r2SCAN+rVV10 gives tetragonal HfO2 (P42/nmc) (lattice-matched to the polar phase's (011) plane under +2% biaxial strain, in its own preferred orientation by energy) (remark: the tetragonal cell is distorted, and is tetragonal only on average) a mean Born effective charge of Hf of 5.17 e and a mean Born effective charge of O of -2.59 e.